Q: What does RPBE//rev-vdW-DF2 give for AlF* on Mo(321) (simulation cell of 1.11 nm² in the surface plane) (remark: not checked against measurements; lies above a mixture of thinner and denser layers in rev-vdW-DF2)?
A: The average E_ads at 3.6 adsorbates/nm², negative for exothermic adsorption is -2.73 eV, the average E_ads at 7.2 adsorbates/nm², negative for exothermic adsorption is -2.67 eV, the average E_ads at 9.0 adsorbates/nm², negative for exothermic adsorption is -2.67 eV and the average E_ads at 11.7 adsorbates/nm², negative for exothermic adsorption is -2.58 eV.

Q: What does RPBE//rev-vdW-DF2 give for 1,3-cyclohexadiene on Rh(111) (1.57 nm² cell, chd: 1,3-cyclohexadiene) (remark: not checked against measurements)?
A: The average E_ads at 0.6 adsorbates/nm², negative for exothermic adsorption is -0.76 eV, the average E_ads at 1.3 adsorbates/nm², negative for exothermic adsorption is -0.68 eV, the average E_ads at 1.9 adsorbates/nm², negative for exothermic adsorption is -0.61 eV and the average E_ads at 2.5 adsorbates/nm², negative for exothermic adsorption is -0.48 eV.

Task: estimate the RPBE//rev-vdW-DF2 result for 1,3-cyclohexadiene on Ir(111) (1.03 nm² cell, chd: 1,3-cyclohexadiene) (remark: not checked against measurements).
Answer: average E_ads at 1.0 adsorbates/nm², negative for exothermic adsorption -0.82 eV, average E_ads at 1.9 adsorbates/nm², negative for exothermic adsorption -0.56 eV and average E_ads at 2.9 adsorbates/nm², negative for exothermic adsorption -0.22 eV

Q: What does optB88-vdW//rev-vdW-DF2 give for CH₃* on Ru(0001) (simulation cell of 1.02 nm² in the surface plane)?
A: The average E_ads at 8.8 adsorbates/nm², negative for exothermic adsorption is -2.04 eV, the average E_ads at 9.8 adsorbates/nm², negative for exothermic adsorption is -1.89 eV and the average E_ads at 11.8 adsorbates/nm², negative for exothermic adsorption is -1.54 eV.

Q: What does rev-vdW-DF2 give for CH₃ adlayer on Si-terminated CoSi₂(111) (simulation cell of 1.12 nm² in the surface plane) (remark: not checked against measurements; lies above a mixture of thinner and denser layers in rev-vdW-DF2)?
A: The average E_ads at 3.6 adsorbates/nm², negative for exothermic adsorption is -2.36 eV.

Q: What does r2SCAN+rVV10//rev-vdW-DF2 give for the C₆H₆(ads) layer on hex-MoSi₂(101̄1) (Si-term.) (simulation cell of 1.78 nm² in the surface plane) (remark: not checked against measurements)?
A: The average E_ads at 3.9 adsorbates/nm², negative for exothermic adsorption is -0.49 eV.

Task: estimate the r2SCAN+rVV10//rev-vdW-DF2 result for PF₃* on Co(0001) (simulation cell of 0.85 nm² in the surface plane) (remark: not checked against measurements; at best metastable in rev-vdW-DF2; a forced packing, past saturation; its magnetic state may differ from rev-vdW-DF2's).
Answer: average E_ads at 7.1 adsorbates/nm², negative for exothermic adsorption -0.85 eV

Task: estimate the RPBE//rev-vdW-DF2 result for a layer of NH₃ adsorbed on the scandium/silicon-terminated (010) facet of ScSi (indexed with c < a < b) (simulation cell of 1.16 nm² in the surface plane) (remark: not checked against measurements; the program warned about an electronic state).
Answer: average E_ads at 5.2 adsorbates/nm², negative for exothermic adsorption -0.58 eV, average E_ads at 6.9 adsorbates/nm², negative for exothermic adsorption -0.51 eV and average E_ads at 7.7 adsorbates/nm², negative for exothermic adsorption -0.37 eV

Q: What does rev-vdW-DF2 give for an adlayer of chd on Al-terminated RuAl(100) (1.07 nm² cell, chd: 1,3-cyclohexadiene) (remark: not checked against measurements)?
A: The average E_ads at 0.9 adsorbates/nm², negative for exothermic adsorption is -1.75 eV, the average E_ads at 1.9 adsorbates/nm², negative for exothermic adsorption is -1.79 eV and the average E_ads at 2.8 adsorbates/nm², negative for exothermic adsorption is -1.79 eV.

Q: What does rev-vdW-DF2 give for an adlayer of iPr-dad on Ni-terminated δ-Ni2Si(100) (axes b < a < c) (1.57 nm² cell, iPr-dad: 1,4-diisopropyl-1,4-diazabutadiene) (remark: not checked against measurements)?
A: The average E_ads at 0.6 adsorbates/nm², negative for exothermic adsorption is -2.68 eV, the average E_ads at 1.3 adsorbates/nm², negative for exothermic adsorption is -2.64 eV and the average E_ads at 2.5 adsorbates/nm², negative for exothermic adsorption is -1.41 eV.

Q: What does RPBE//rev-vdW-DF2 give for an adsorbed NO layer on the Si-terminated (210) surface of TiSi (lattice constants b < c < a) (simulation cell of 0.97 nm² in the surface plane) (remark: not checked against measurements; the surface itself rearranges; a forced packing, past saturation)?
A: The average E_ads at 13.3 adsorbates/nm², negative for exothermic adsorption is -1.03 eV.

Q: What does RPBE//rev-vdW-DF2 give for an adlayer of NO on Ni/Si-terminated NiSi(111) (1.16 nm² cell) (remark: not checked against measurements; the surface itself rearranges)?
A: The average E_ads at 3.5 adsorbates/nm², negative for exothermic adsorption is -1.97 eV, the average E_ads at 4.3 adsorbates/nm², negative for exothermic adsorption is -1.89 eV, the average E_ads at 5.2 adsorbates/nm², negative for exothermic adsorption is -1.69 eV, the average E_ads at 6.9 adsorbates/nm², negative for exothermic adsorption is -1.43 eV and the average E_ads at 8.6 adsorbates/nm², negative for exothermic adsorption is -1.23 eV.

Task: estimate the optB88-vdW//rev-vdW-DF2 result for an adlayer of CH3 on Si/Ti-terminated Ti5Si3(0001) (1.44 nm² cell) (remark: not checked against measurements; the program warned about an electronic state).
Answer: average E_ads at 0.7 adsorbates/nm², negative for exothermic adsorption -3.12 eV